Calculated properties

cubic iridium [Fm-3m, No. 225], tungsten atoms randomly occupying iridium lattice sites, 2.9 per 100 lattice sites
functional: r2SCAN on PBEsol geometries
approximate relative contribution of iridium to the PDOS at E_F: 98 %
approximate relative contribution of tungsten to the PDOS at E_F: 2 %

beryllium-doped silicon (Fd-3m) with a substitutional dopant concentration of 3.9×10²⁰ cm⁻³ (0.781 at.%), periodic array of neutral dopants, at the undoped r2SCAN lattice, no spin-orbit coupling
functional: HSE06 on r2SCAN geometries
remark: not checked against measurements
Fermi level position below the valence band maximum: 0.216 eV
E_CBM − E_F: 1.229 eV

cubic BAs [F-43m], Nb on B's site
functional: DD-RSH-CAM
remark: less sure for a partly filled d or f shell; a charge may not be stable
E(2-/1-) - E_VBM: 1.73 eV
E_CBM - E(2-/1-): 0.06 eV

diamond cubic silicon [Fd-3m, No. 227], Au–S defect pair (AuSi–SSi), charge +1, spin 1, about C3v symmetry, nucleus: Si with 4 Si at 2.34 to 2.36 Å, 3.85 Å from the atom with the most spin, mean of 6 alike
functional: r2SCAN on HSE06 geometries
remark: the ground state is unsure; the isotropic part lacks core polarization
²⁹Si Fermi contact term: -10.1 MHz
²⁹Si anisotropic hyperfine parameter b (with A∥ = a + 2b): -2.10 MHz

α-Al2O3 [R-3c], C on O's site next to Si on Al's site, charge 0, spin 1/2, about C1 symmetry, nucleus: Al with 5 O at 1.88 to 2.02 Å and 1 C at 1.92 Å, 1.92 Å from the atom with the most spin
functional: DFT-HSE06
²⁷Al nuclear quadrupole coupling constant (NQCC): -13.1 MHz
quadrupolar asymmetry parameter η_Q: 0.19
spin density integrated over the atom's Voronoi cell: 0.013 electrons
s-orbital spin population in the atom's PAW sphere: -0.002 electrons
d-orbital spin population in the atom's PAW sphere: 0.004 electrons

cubic zirconium carbide [Fm-3m, No. 225], Co atom occupying a Zr lattice site (CoZr), rich limits set by the pure elements or spontaneous vacancies, ignoring other compounds
functional: DFT-r2SCAN
remark: not checked against measurements
Co impurity formation energy in the Zr-rich limit, referenced to bulk Co: 5.02 eV
Co impurity formation energy in the C-rich limit, referenced to bulk Co: 3.88 eV

zircon-type ZrSiO4, La–N defect pair (LaZr–NO), charge +1, spin 1/2, about C1 symmetry, nucleus: Zr with 7 O at 2.04 to 2.50 Å and 1 N at 2.26 Å, 2.26 Å from the atom with the most spin
functional: DD-PBE0 on HSE06 geometries
remark: a lower, rearranged state exists; the isotropic part lacks core polarization
axial hyperfine parameter b of ⁹¹Zr (defined by A∥ = a + 2b): -2.53 MHz

2H-aluminum nitride, Be–Ca defect pair (BeAl–CaAl), charge -1, spin 1/2, about C1 symmetry, nucleus: Al with 4 N at 1.88 to 1.90 Å, 4.35 Å from the atom with the most spin
functional: DFT-HSE06
²⁷Al nuclear quadrupole coupling constant (NQCC): 1.93 MHz
quadrupolar asymmetry parameter η_Q: 0.60
spin density integrated over the atom's Voronoi cell: 0.010 electrons
s-orbital spin population in the atom's PAW sphere: 0.001 electrons
p contribution to the site's PAW-sphere spin magnetisation: 0.006 electrons
d-orbital spin population in the atom's PAW sphere: 0.002 electrons

Ge(100)-(2×1), with one Cl on each dimer atom, after adsorbing 0.8 O per nm², reaction O(g) → O(surface), 1.28 nm² cell
functional: HSE06//r2SCAN+rVV10
remark: r2SCAN+rVV10 missed its lab check on metals; a rebuilt layer, which a real surface needn't reach
average ΔE of reaction over the coverage range from zero to the present coverage: -5.04 eV

amorphous oxide with a metal composition of In:Ga:Zn = 3:2:1, Ga atom (bonded to 4 O; to 5 O without the defect; 3.43 Å from the defect) at interstitial H (charge -1; as a hydroxyl; nearest metals Ga at 2.4 Å, In at 2.8 Å, In at 3.0 Å, In at 3.2 Å and Ga at 3.2 Å)
functional: DFT-r2SCAN
remark: not checked against measurements; a learned potential made the glass; it may ionize in a larger cell; metals trap two of the electrons, and in HSE06 such forms are almost never as stable as charge +1; includes a lasting rearrangement of the glass; without the cell's charged background, about 0.2 eV higher per unit of positive charge; with the core hole its sign may differ
initial-state chemical shift of the Ga 1s binding energy from its mean in the defect-free film: -0.20 eV
initial-state Ga 1s core-level binding energy shift relative to the same atom in the defect-free structure: -0.02 eV

A-lanthanum oxide, Al–vacancy defect pair (AlLa–VO), charge -2, spin 1, on the O site with 4 La at a mean 2.39 Å, about C1 symmetry, nucleus: Al with 3 O at 1.83 to 1.86 Å, part of the defect, 3.91 Å from the atom with the most spin
functional: DFT-HSE06
remark: the ground state is unsure; probably depends on the cell's size; the isotropic part lacks core polarization
isotropic ²⁷Al HFCC: 4.99 MHz
²⁷Al anisotropic hyperfine constant b (A∥ = a + 2b): -0.29 MHz

zb-Al0.75Sc0.25N:Mg,Ti with Mg on 8.33% and Ti on 8.33% of cation sites, stress-free, one quasi-random Al28Sc12Ti4Mg4N48 cell
functional: DFT (LDA)
remark: not checked against measurements
E − E_wz: 112.2 meV per formula unit